Simulation summary

Compound; Case; Method; Remark; Result
a-InGaZnO4 cooled at a rate of 3 × 10¹² K/s; "10 O atoms (those within 4 Å of the defect) at an O vacancy (charge +2; the missing O was bonded to 2 Ga and 1 Zn; nearest metals Ga at 1.9 Å, Ga at 2.0 Å, Zn at 2.7 Å, Zn at 2.8 Å and Zn at 3.2 Å)"; r2SCAN meta-GGA; "not checked against measurements; a learned potential made the glass; without the cell's charged background, about 0.2 eV higher per unit of positive charge"; mean initial-state ΔE_B(O 1s) relative to the same atoms with no defect 0.31 eV
indium gallium oxide (amorphous, 3 In per 1 Ga); "14 O atoms (those within 4 Å of the defect) at interstitial H (charge -1; as H on metal; nearest metals In at 1.8 Å, In at 1.9 Å, Ga at 2.8 Å, Ga at 3.2 Å and In at 3.5 Å)"; r2SCAN meta-GGA; "not checked against measurements; a learned potential made the glass; usually not the lowest form at this charge; without the cell's charged background, about 0.2 eV higher per unit of positive charge"; mean initial-state ΔE_B(O 1s) relative to the same atoms with no defect -0.13 eV
amorphous In-Ga-Zn-O (In:Ga:Zn = 2:1:2); 91 O atoms, defect-free, quenched sample 1; r2SCAN meta-GGA; "not checked against measurements; a learned potential made the glass"; "average initial-state chemical shift in O 1s binding energy for the 7 atoms coordinated to 2 Ga and 1 Zn, with respect to the mean over all oxygen atoms 0.14 eV; average initial-state chemical shift in O 1s binding energy for the 4 atoms coordinated to 1 Ga and 3 Zn, with respect to the mean over all oxygen atoms -0.02 eV; average initial-state chemical shift in O 1s binding energy for the 3 atoms coordinated to 2 In and 2 Ga, with respect to the mean over all oxygen atoms -0.09 eV; mean O 1s core-level binding-energy shift for the 8 sites with 2 In, 1 Ga and 1 Zn nearest neighbors (initial state, relative to the mean of all O sites) 0.09 eV; average initial-state chemical shift in O 1s binding energy for the 10 atoms coordinated to 2 In and 1 Zn, with respect to the mean over all oxygen atoms -0.37 eV; average initial-state chemical shift in O 1s binding energy for the 13 atoms coordinated to 2 In and 2 Zn, with respect to the mean over all oxygen atoms 0.15 eV"
amorphous In-Ga-Zn-O (In:Ga:Zn = 1:1:4); "13 O atoms (those within 4 Å of the defect) at interstitial H (charge -1; as H on metal; nearest metals In at 1.8 Å, Ga at 2.4 Å, Zn at 2.6 Å, Zn at 2.7 Å and Ga at 3.3 Å)"; r2SCAN meta-GGA; "not checked against measurements; a learned potential made the glass; usually not the lowest form at this charge; without the cell's charged background, about 0.2 eV higher per unit of positive charge"; mean initial-state ΔE_B(O 1s) relative to the same atoms with no defect -0.16 eV